Relaxed structures from a DFT study of gaseous Zr(NMe2)3(OSiH3); name: tris(dimethylamido)(siloxo)zirconium

They can include metastable forms and fragments. An ion may have rearranged or come apart. Learned potentials proposed many of the starting structures.

The neutral form of Zr(NMe2)3(OSiH3) (6 C, 21 H, 3 N, 1 O, 1 Si and 1 Zr atoms, singlet), relaxed in ωB97X-D3(BJ):
33
pbc="F F F"
Zr -0.132 -0.02 0.109
C 2.571 1.295 1.218
N 1.57 0.253 1.183
C 1.77 -0.785 2.177
H 2.353 2.055 0.451
H 2.606 1.802 2.203
H 3.585 0.896 1.018
H 1.753 -0.388 3.21
H 0.967 -1.545 2.112
H 2.729 -1.321 2.033
C 1.199 -2.58 -1.285
N 0.107 -1.66 -1.064
C -1.112 -2.019 -1.766
H 1.486 -2.628 -2.354
H 2.085 -2.259 -0.714
H 0.942 -3.61 -0.967
H -1.493 -3.014 -1.466
H -1.916 -1.289 -1.548
H -0.974 -2.025 -2.865
C -0.416 1.777 -2.528
N -0.398 1.593 -1.095
C -0.72 2.794 -0.346
H -0.179 0.828 -3.034
H 0.331 2.528 -2.854
H -1.406 2.12 -2.889
H 0.011 3.607 -0.526
H -1.728 3.183 -0.587
H -0.707 2.588 0.743
Si -2.98 -0.436 2.289
O -1.695 -0.252 1.321
H -3.426 0.878 2.836
H -4.125 -1.037 1.547
H -2.657 -1.328 3.439

The cation of Zr(NMe2)3(OSiH3) (6 C, 21 H, 3 N, 1 O, 1 Si and 1 Zr atoms, charge +1, doublet), relaxed in ωB97X-D3(BJ):
33
pbc="F F F"
Zr -0.462 -0.083 -0.065
C 2.638 0.46 0.847
N 1.355 -0.043 1.266
C 1.315 -0.61 2.591
H 2.561 0.967 -0.124
H 3.039 1.162 1.599
H 3.354 -0.38 0.772
H 1.557 0.172 3.335
H 0.323 -1.025 2.812
H 2.083 -1.399 2.689
C 1.029 -1.607 -2.08
N -0.041 -1.735 -1.1
C -0.648 -3.056 -1.047
H 0.667 -1.771 -3.109
H 1.471 -0.593 -2.043
H 1.844 -2.326 -1.88
H 0.1 -3.826 -0.788
H -1.445 -3.079 -0.288
H -1.093 -3.327 -2.02
C 0.136 2.083 -2.361
N -0.339 1.654 -1.056
C -0.955 2.741 -0.293
H 0.552 1.235 -2.924
H 0.921 2.855 -2.265
H -0.686 2.512 -2.96
H -0.231 3.551 -0.094
H -1.822 3.172 -0.822
H -1.32 2.379 0.688
Si -3.222 -0.012 2.17
O -1.928 -0.285 1.172
H -3.513 1.444 2.174
H -4.388 -0.774 1.669
H -2.851 -0.456 3.536

The anion of Zr(NMe2)3(OSiH3) (6 C, 21 H, 3 N, 1 O, 1 Si and 1 Zr atoms, charge -1, doublet), relaxed in ωB97X-D3(BJ):
33
pbc="F F F"
Zr -0.294 0.174 0.316
C 2.63 0.256 -0.265
N 1.755 0.17 0.875
C 2.469 0.117 2.114
H 2.04 0.313 -1.201
H 3.284 1.159 -0.245
H 3.302 -0.629 -0.369
H 3.12 1.009 2.281
H 1.761 0.065 2.96
H 3.14 -0.772 2.193
C 0.3 -2.79 -0.188
N -0.325 -1.633 -0.782
C -0.854 -1.918 -2.086
H 1.163 -3.161 -0.789
H 0.693 -2.545 0.815
H -0.401 -3.646 -0.068
H -1.627 -2.721 -2.072
H -1.327 -1.016 -2.511
H -0.066 -2.251 -2.804
C -0.809 2.858 -1.559
N -0.544 2.156 -0.342
C -0.393 3.032 0.792
H -0.911 2.144 -2.394
H 0.003 3.575 -1.832
H -1.751 3.457 -1.519
H 0.459 3.744 0.686
H -1.304 3.637 1.002
H -0.19 2.445 1.713
Si -3.028 -1.425 1.044
O -2.046 -0.199 1.369
H -3.52 -1.495 -0.37
H -2.449 -2.772 1.354
H -4.277 -1.338 1.882

The neutral form of Zr(NMe2)2(OSiH3) (4 C, 15 H, 2 N, 1 O, 1 Si and 1 Zr atoms, doublet), relaxed in ωB97X-D3(BJ):
24
pbc="F F F"
Zr 0.207 -0.152 0.088
C -1.247 1.364 2.188
N -1.208 1.146 0.751
C -2.21 1.913 0.042
H -1.063 2.424 2.45
H -0.47 0.763 2.697
H -2.222 1.071 2.623
H -3.235 1.651 0.37
H -2.151 1.724 -1.042
H -2.078 3.002 0.197
C 1.455 -1.554 -2.272
N 0.425 -0.608 -1.879
C -0.336 -0.103 -3.002
H 1.027 -2.441 -2.777
H 2.19 -1.096 -2.963
H 2.011 -1.912 -1.388
H -0.856 -0.917 -3.544
H -1.105 0.611 -2.664
H 0.309 0.426 -3.73
Si 2.118 -1.467 2.779
O 1.418 -1.021 1.38
H 1.47 -0.774 3.93
H 1.988 -2.935 2.987
H 3.564 -1.115 2.778

The cation of Zr(NMe2)2(OSiH3) (4 C, 15 H, 2 N, 1 O, 1 Si and 1 Zr atoms, charge +1, singlet), relaxed in ωB97X-D3(BJ):
24
pbc="F F F"
Zr -0.359 -0.753 0.023
C -1.627 0.943 1.935
N -1.257 0.943 0.515
C -1.52 2.22 -0.137
H -1.067 1.709 2.497
H -1.405 -0.035 2.404
H -2.706 1.131 2.061
H -2.597 2.456 -0.111
H -1.192 2.197 -1.185
H -0.978 3.033 0.374
C 1.908 -1.045 -2.172
N 0.582 -0.669 -1.698
C -0.285 -0.064 -2.706
H 1.835 -1.776 -2.994
H 2.454 -0.161 -2.54
H 2.486 -1.496 -1.352
H -0.429 -0.738 -3.566
H -1.294 0.137 -2.283
H 0.109 0.9 -3.069
Si 1.502 -1.8 2.854
O 0.707 -1.495 1.415
H 0.743 -1.123 3.933
H 1.519 -3.265 3.06
H 2.87 -1.248 2.741

The anion of Zr(NMe2)2(OSiH3) (4 C, 15 H, 2 N, 1 O, 1 Si and 1 Zr atoms, charge -1, singlet), relaxed in ωB97X-D3(BJ):
24
pbc="F F F"
Zr 0.216 -0.176 0.075
C -1.241 1.365 2.219
N -1.209 1.132 0.794
C -2.219 1.878 0.093
H -1.066 2.433 2.474
H -0.456 0.78 2.731
H -2.213 1.068 2.672
H -3.246 1.617 0.433
H -2.175 1.674 -0.99
H -2.098 2.976 0.225
C 1.442 -1.553 -2.337
N 0.435 -0.601 -1.932
C -0.3 -0.068 -3.048
H 1.004 -2.429 -2.864
H 2.198 -1.101 -3.016
H 1.985 -1.941 -1.458
H -0.837 -0.86 -3.616
H -1.059 0.656 -2.707
H 0.359 0.466 -3.769
Si 2.085 -1.456 2.784
O 1.458 -1.101 1.353
H 1.43 -0.717 3.912
H 1.963 -2.912 3.112
H 3.544 -1.13 2.862
